{"formula": "ZrTiFe4 intermetallic", "sg": "#216", "xc": "r2SCAN meta-GGA", "remark": "doubtful", "net magnetic moment μ [μB/atom]": 1.16}
{"formula": "Ca2Pd2CoNiP4", "sg": "#21", "xc": "BEEF-vdW", "net magnetic moment μ [μB/atom]": 0.12}
{"formula": "Sc2CoIn intermetallic", "sg": "#123", "case": "-0.5% biaxial strain in the (100) plane", "xc": "v2-sregTM", "net magnetic moment μ [μB/atom]": 0.22}
{"formula": "indium manganese zinc fluoride In2MnZnF6", "sg": "#225", "case": "+2% biaxial strain in the (110) plane", "xc": "r2SCAN meta-GGA", "net magnetic moment μ [μB/atom]": 0.50}
{"formula": "CoNiF2Br2", "sg": "#6", "xc": "r2SCAN meta-GGA", "net magnetic moment μ [μB/atom]": 0.83}
{"formula": "MgMnCu4Si2S8", "sg": "#6", "xc": "AM05+U", "net magnetic moment μ [μB/atom]": 0.31}
{"formula": "MnC2N2S2", "sg": "P-1", "xc": "rVV10", "net magnetic moment μ [μB/atom]": 0.00}
{"formula": "FeAuBi3 intermetallic", "sg": "#11", "xc": "r2SCAN meta-GGA", "net magnetic moment μ [μB/atom]": 0.47}
{"formula": "B19 TiAu", "case": "+1% biaxial strain in the (001) plane", "xc": "r2SCAN meta-GGA", "net magnetic moment μ [μB/atom]": 0.58}
{"formula": "DyYTi4Co4", "sg": "Cmmm", "xc": "r2SCAN meta-GGA", "net magnetic moment μ [μB/atom]": 0.16}
{"formula": "NdSeF", "sg": "Cmme", "case": "on the lattice of NdTeF", "xc": "B1WC", "net magnetic moment μ [μB/atom]": 0.00}
{"formula": "Co2RhNi3Cd6 intermetallic", "sg": "#71", "xc": "HSEsol", "net magnetic moment μ [μB/atom]": 0.34}
{"formula": "VS2", "sg": "P63/mmc", "xc": "LDA (VWN)", "net magnetic moment μ [μB/atom]": 0.00}
{"formula": "nickel silver nitride Ni3AgN", "sg": "#221", "case": "-1.5% biaxial strain in the (001) plane", "xc": "DFT-LDA", "net magnetic moment μ [μB/atom]": 0.00}
{"formula": "Cs2RuBr6", "sg": "Fm-3m", "xc": "r2SCAN+SOC", "net magnetic moment μ [μB/atom]": 0.22}
{"formula": "manganese gallium germanide Mn2GaGe", "sg": "#107", "xc": "WC", "remark": "doubtful: the result may owe much to the strain of another method's geometry", "net magnetic moment μ [μB/atom]": 1.35}
{"formula": "MoW3O8", "sg": "Pm-3m", "xc": "DFT-LDA", "remark": "doubtful: a missing or small moment may come from starting with too little spin, or none", "net magnetic moment μ [μB/atom]": 0.13}
{"formula": "FeGeN2", "sg": "P63/mmc", "xc": "DFT (PBEsol)", "net magnetic moment μ [μB/atom]": 0.43}
{"formula": "Fe6SiGe2", "sg": "#189", "xc": "LDA (VWN)", "net magnetic moment μ [μB/atom]": 1.30}
{"formula": "CaFeOS", "sg": "#4", "xc": "HSE06 hybrid DFT", "net magnetic moment μ [μB/atom]": 0.00}
{"formula": "gadolinium rubidium thallium sulfide Gd3RbTl2S6", "sg": "#12", "xc": "TASK", "net magnetic moment μ [μB/atom]": 1.75}
{"formula": "nickel germanide Ni7Ge", "sg": "#225", "case": "+3.6% biaxial strain in the (001) plane", "xc": "r2SCAN+SOC", "net magnetic moment μ [μB/atom]": 0.45}
{"formula": "HfRuFe4 intermetallic", "sg": "#216", "xc": "r2SCAN meta-GGA", "net magnetic moment μ [μB/atom]": 1.87}
{"formula": "CoCuPd8 intermetallic", "sg": "#65", "case": "at 6 GPa", "xc": "DFT (PBEsol)", "net magnetic moment μ [μB/atom]": 0.38}